Simulation summary

compound & symmetry & system & functional & remark & result \\
\hline
Ta$_7$W & Cmmm, no. 65 & +1% strain applied along the [100] axis & r2SCAN & - & density of electronic states g(E) within roughly 0.2 eV on either side of the Fermi level 1.162 states/eV per atom; E$_{strained}$ − E$_{unstrained}$ 0.919 meV atom⁻¹; stress along the uniaxial loading direction (positive for tension) 1.437 GPa \\
UAuCu4 & F-43m & - & LDA & not the ground state & density of electronic states g(E) within roughly 0.2 eV on either side of the Fermi level 1.956 states/eV per atom; spin polarization near E$_F$ 85.89 % \\
NbSn2S5Se & P3m1 & -2.25% uniaxial strain along [11-20], other dimensions held & TM & - & density of electronic states g(E) within roughly 0.2 eV on either side of the Fermi level 0.258 states/eV per atom \\
Ni$_4$CuSn$_2$Sb & I4/mmm, no. 139 & - & SOGGA11 & - & density of electronic states g(E) within roughly 0.2 eV on either side of the Fermi level 0.737 states/eV per atom \\
K2TiN2 & P-3m1 & +1.2% biaxial strain in the (0001) plane & rev-vdW-DF2 & - & density of electronic states g(E) within roughly 0.2 eV on either side of the Fermi level 0.469 states/eV per atom; E$_{strained}$ − E$_{unstrained}$ 2.947 meV atom⁻¹; average in-plane stress (σ$_{xx}$ + σ$_{yy}$)/2 (tensile > 0) 2.046 GPa \\
Cu3AuZn & C2/c & - & LDA & - & density of electronic states g(E) within roughly 0.2 eV on either side of the Fermi level 0.289 states/eV per atom \\
Zr$_4$TiO$_5$ & C2/m, no. 12 & - & LDA+U & - & density of electronic states g(E) within roughly 0.2 eV on either side of the Fermi level 0.269 states/eV per atom \\
δ-NbN & - & 1.5 GPa & PBEsol & doubtful & density of electronic states g(E) within roughly 0.2 eV on either side of the Fermi level 0.431 states/eV per atom \\
Ru$_3$NiGa$_2$ & P-3m1, no. 164 & - & PBEsol & - & density of electronic states g(E) within roughly 0.2 eV on either side of the Fermi level 0.900 states/eV per atom \\
BaAlBr$_6$ & Fm-3m, no. 225 & 6 GPa & rSCAN & - & density of electronic states g(E) within roughly 0.2 eV on either side of the Fermi level 0.982 states/eV per atom \\
TiSnS$_2$Se$_2$ & C2/m, no. 12 & - & r2SCAN & - & density of electronic states g(E) within roughly 0.2 eV on either side of the Fermi level 0.184 states/eV per atom \\
LaPd$_4$Zn & F-43m, no. 216 & - & GAM & - & density of electronic states g(E) within roughly 0.2 eV on either side of the Fermi level 0.454 states/eV per atom; energy relative to the Cmmm phase 73.80 meV atom⁻¹ \\
YV$_2$Ru$_3$ & P4/mmm, no. 123 & 12 GPa & r²SCAN-L & doubtful: the average over energy may be far from the value at the Fermi level itself, and can even change the other way & density of electronic states g(E) within roughly 0.2 eV on either side of the Fermi level 0.863 states/eV per atom \\
Nb$_4$Ni$_3$ & P6/mmm, no. 191 & at the lattice parameters of Nb$_4$Au$_3$ & r²SCAN+rVV10 & - & density of electronic states g(E) within roughly 0.2 eV on either side of the Fermi level 1.185 states/eV per atom \\
TiPd$_2$In & P4/mmm, no. 123 & - & AM05 & - & density of electronic states g(E) within roughly 0.2 eV on either side of the Fermi level 0.611 states/eV per atom; ⟨v$_F$⟩ 3.367 10⁵ m/s \\
SrPtCuGa2 & P4/nmm & +1% biaxial strain in the (001) plane & HSE06 & doubtful & density of electronic states g(E) within roughly 0.2 eV on either side of the Fermi level 0.386 states/eV per atom \\
Mn6GaGe & P4/mmm & -2% biaxial strain in the (100) plane & HSE06 & - & density of electronic states g(E) within roughly 0.2 eV on either side of the Fermi level 0.339 states/eV per atom; spin polarization near E$_F$ 18.71 %; largest on-site spin moment 4.483 μ_B \\
W$_2$SeTe$_3$ & Pm, no. 6 & biaxially strained by +1.5% in the (001) plane & HSE06+D3(BJ) & - & density of electronic states g(E) within roughly 0.2 eV on either side of the Fermi level 0.110 states/eV per atom \\
BaIr2Cd5 & Immm & on the lattice of BaIr2In5 & LDA & - & density of electronic states g(E) within roughly 0.2 eV on either side of the Fermi level 0.429 states/eV per atom \\
HfTa4C3N & Cm & - & LDA & - & density of electronic states g(E) within roughly 0.2 eV on either side of the Fermi level 0.430 states/eV per atom \\
LaPd$_4$Ga & Cmmm, no. 65 & - & PBEsol & - & density of electronic states g(E) within roughly 0.2 eV on either side of the Fermi level 0.296 states/eV per atom; polycrystalline shear modulus in the Voigt-Reuss-Hill approximation 49.80 GPa; VRH-averaged elastic modulus E 133.7 GPa; polycrystalline Poisson's ratio ν (Hill average) 0.343; polycrystalline P-wave velocity 4.578 km s⁻¹; shear sound speed (polycrystalline) 2.239 km s⁻¹ \\
FePt$_3$Mg$_2$ & P4/mmm, no. 123 & - & HSE06 & - & density of electronic states g(E) within roughly 0.2 eV on either side of the Fermi level 0.388 states/eV per atom; spin polarization near E$_F$ -35.82 %; largest on-site spin moment 3.701 μ_B \\
ZnP$_2$ & R3m, no. 160 & under biaxial strain of +1% in the (11-20) plane, other dimensions fixed & PBEsol & - & density of electronic states g(E) within roughly 0.2 eV on either side of the Fermi level 0.315 states/eV per atom; ⟨v$_F$⟩ 9.726 10⁵ m/s; E$_{strained}$ − E$_{unstrained}$ 1.721 meV atom⁻¹; average in-plane stress (σ$_{xx}$ + σ$_{yy}$)/2 (tensile > 0) 2.001 GPa \\
LaV2B2 & I4/mmm & - & SCAN & - & density of electronic states g(E) within roughly 0.2 eV on either side of the Fermi level 0.705 states/eV per atom \\
W$_3$Pd$_2$ & I4/mmm, no. 139 & biaxially strained by +1% in the (110) plane & r²SCAN+SOC & - & density of electronic states g(E) within roughly 0.2 eV on either side of the Fermi level 0.723 states/eV per atom \\
ScIrCoSn & F-43m, no. 216 & - & r2SCAN & - & density of electronic states g(E) within roughly 0.2 eV on either side of the Fermi level 0.309 states/eV per atom; ⟨v$_F$⟩ 5.544 10⁵ m/s; spin polarization near E$_F$ 66.03 %; polycrystalline shear modulus in the Voigt-Reuss-Hill approximation 74.41 GPa; VRH-averaged elastic modulus E 193.5 GPa; elastic stiffness constant C$_{11}$ 227.7 GPa \\
Co$_5$Ni$_3$ & I-4m2, no. 119 & - & HSE06 & - & density of electronic states g(E) within roughly 0.2 eV on either side of the Fermi level 0.339 states/eV per atom; spin polarization near E$_F$ -45.55 %; largest on-site spin moment 2.074 μ_B \\
TaFeNi$_2$ & P4/mmm, no. 123 & - & r2SCAN & - & density of electronic states g(E) within roughly 0.2 eV on either side of the Fermi level 0.505 states/eV per atom; ⟨v$_F$⟩ 2.490 10⁵ m/s; spin polarization near E$_F$ -91.26 %; largest on-site spin moment 1.519 μ_B; energy relative to the Amm2 phase 14.49 meV atom⁻¹ \\
VIr$_4$Fe$_3$ & I4/mmm, no. 139 & - & v2-sregTM & not the ground state & density of electronic states g(E) within roughly 0.2 eV on either side of the Fermi level 1.005 states/eV per atom; spin polarization near E$_F$ -21.86 %; largest on-site spin moment 2.797 μ_B \\
Zr$_3$MnPd$_4$ & P4/mmm, no. 123 & at the lattice parameters of Ti$_3$MnPd$_4$ & MS-PBEl & - & density of electronic states g(E) within roughly 0.2 eV on either side of the Fermi level 0.520 states/eV per atom \\
WCo$_4$ & I4/m, no. 87 & - & PBEsol & - & density of electronic states g(E) within roughly 0.2 eV on either side of the Fermi level 1.252 states/eV per atom; spin polarization near E$_F$ -21.01 %; largest on-site spin moment 0.938 μ_B \\
Ca$_2$In & Cmcm, no. 63 & 3 GPa & r2SCAN & - & density of electronic states g(E) within roughly 0.2 eV on either side of the Fermi level 0.653 states/eV per atom \\